DFT results

Sr₃LaO₄ (No. 221); PBEsol; theoretical density: 5.83 g cm⁻³; energy above the convex hull of competing phases: 44 meV/atom; DOS at the Fermi level: 0.21 per eV per atom
LaPd (No. 221); r2SCAN; theoretical density: 8.25 g cm⁻³; energy above the convex hull of competing phases: 77 meV/atom; E_coh: 4.78 eV per atom; DOS at the Fermi level: 0.78 per eV per atom
Ra₃GaN₃ (No. 176); r2SCAN; theoretical density: 7.42 g cm⁻³; energy above the convex hull of competing phases: -15 meV/atom; E_coh: 3.61 eV per atom
Sn₇As₆Te (No. 148); r2SCAN; theoretical density: 6.73 g cm⁻³; E_coh: 3.08 eV per atom; DOS at the Fermi level: 0.38 per eV per atom